Simulation summary

We ran r2SCAN on Li substituting for Ge in thortveitite-type Sc2Ge2O7 (space group C2/m) (1 in 6) and found that its net spin magnetic moment per cell is 3 μB and its maximum site-projected spin moment is 0.695 μB.
We ran SCAN+rVV10 on Cl incorporated on the Se sublattice (site 3 of 4) in Sn<sub>5</sub>S<sub>6</sub>Se<sub>4</sub> (space group Cm, no. 8) (1 in 8) (remark: doubtful: it includes the strain energy of another functional's geometry) and found that its energy of substitution is -0.7 eV.
We ran r2SCAN on PuSe (space group Fm-3m) and found that its magnetic moment is 2.9 μB per atom.
When a thin film exposing the (100) face of VPd<sub>2</sub> (about 12 Å thick, with Pt for the outermost Pd) is calculated with r2SCAN, the calculated E<sub>gap</sub> is 0.0 eV.